Calculated properties

formula	symmetry	case	functional	remark	ΔE<sub>f</sub> [eV/atom]
K<sub>5</sub>Br<sub>4</sub>I	C2/m, monoclinic	-	DFT-PBEsol	-	-1.82
InMg<sub>2</sub>SbO<sub>6</sub>	R3, rhombohedral	-	DFT-r2SCAN	-	-2.31
Al<sub>3</sub>MnNiPtZr<sub>3</sub>	P-6, hexagonal	-	DFT-PBEsol	-	-0.70
MoRuCoAl	Pmmm	-	DFT-HSE06	-	-0.34
CaCu<sub>2</sub>SiSSe<sub>3</sub>	Cm, monoclinic	-	DFT-PBEsol	-	-0.73
Cu<sub>2</sub>AgNi<sub>3</sub>	P3m1, trigonal	-	DFT-r2SCAN	-	0.16
Pb<sub>3</sub>GeS<sub>2</sub>Se<sub>2</sub>	Cmmm, orthorhombic	-	DFT-HSE06	doubtful: it includes the strain energy of another functional's geometry	-0.43
C<sub>5</sub>H<sub>13</sub>Cl<sub>3</sub>N<sub>2</sub>Zn	P2<sub>1</sub>, monoclinic	-	optB88-vdW	doubtful: it includes the strain energy of another functional's geometry	-0.49
C10H6Cl2AuI4N2	P-1	-	MS-PBEl	doubtful: it includes the strain energy of another functional's geometry	0.08
MnCr<sub>3</sub>Se<sub>8</sub>	R-3m, rhombohedral	-	rev-vdW-DF2	-	-0.44
AgLiIn2Te4	Aem2	-	PET-OMat-S+D3(BJ) (machine-learned potential)	-	-0.37
Sc5RuPd4	P4/mmm	-	DFT-r2SCAN	-	-0.90
TiZr<sub>2</sub>S<sub>6</sub>	P-31m, trigonal	P-31m site ordering, fraction of unlike pairs = 33%	optB88-vdW	doubtful: it includes the strain energy of another functional's geometry	-1.85
Na<sub>3</sub>SeO<sub>4</sub>F	I4/mcm, tetragonal	-	WC	doubtful: it includes the strain energy of another functional's geometry	-1.60
Hg4SSeTe2	I-4	-	N12	-	-0.13
Ta<sub>3</sub>HfSi<sub>2</sub>Ge<sub>2</sub>	Pm, monoclinic	-	DFT (LDA)	doubtful: it includes the strain energy of another functional's geometry	-0.41
TaNb<sub>2</sub>C<sub>2</sub>	C2/c, monoclinic	-	DFT-r2SCAN	-	-0.69
GaIn<sub>2</sub>Zr<sub>3</sub>	P4/mmm, tetragonal	-	DFT-r2SCAN	-	-0.49
TaKO<sub>2</sub>	P6<sub>3</sub>/mmc, hexagonal	-	DFT-HSE06	-	-2.15
Nb4Ag	I4/m	-	DFT-PBEsol	-	0.17
W<sub>3</sub>Ta<sub>5</sub>N<sub>6</sub>	C2/m, monoclinic	-	r2SCAN+SOC	-	-0.69
Al<sub>6</sub>NiIr<sub>3</sub>Co<sub>2</sub>	Pm, monoclinic	-	DFT-PBEsol	-	-0.78
PtRu	Pmma, orthorhombic	-	RPA@PBEsol	doubtful: it includes the strain energy of another functional's geometry	0.06
Rh4Co2In2BC	I4/mmm	-	WC	doubtful: it includes the strain energy of another functional's geometry	-0.20
ZrWSe<sub>4</sub>	Cmm2, orthorhombic	-	rSCAN	doubtful: it includes the strain energy of another functional's geometry	-0.90
W2MoS4Te2	P3m1	-	DFT (LDA)	doubtful: it includes the strain energy of another functional's geometry	-0.71
Bi<sub>2</sub>Sc<sub>2</sub>Rb<sub>2</sub>S	I4/mmm, tetragonal	-	PET-OMat-S (machine-learned potential)	-	-0.94
MoHgF<sub>6</sub>	Fm-3m, cubic	-	PET-MAD-S 1.6 (machine-learned potential)	doubtful: it includes the strain energy of another functional's geometry	-2.29
NiCo<sub>5</sub>NbTa	P4/mmm, tetragonal	-	r2SCAN-L	doubtful: it includes the strain energy of another functional's geometry	-0.17
Pb<sub>3</sub>SeTe<sub>2</sub>	Immm, orthorhombic	-	AM05	-	-0.46
CdZn4SeTe4	Cm	-	SevenNet-l3i5 (machine-learned potential)	-	-0.50
Zr4TaN4	I4/m	-	DFT-r2SCAN	-	-1.71